First-principles data

WSSe (space group P$\bar{6}$m2, No. 187), neutral $\mathrm{V_{W}}$ (next to 6 S), 24-atom cell | r2SCAN+rVV10 (remark: doubtful: the moment doesn't fit the electron count, so bands are partly filled on this k-mesh) | calculated gap between the highest occupied and lowest unoccupied levels 0.000 eV
ordered CdS$_{0.5}$Se$_{0.5}$(100) (space group P4/nmm, No. 129), 10.0 Å film | PET-OMat-S (machine-learned potential) | γ$_{surf}$ 0.46 J m-2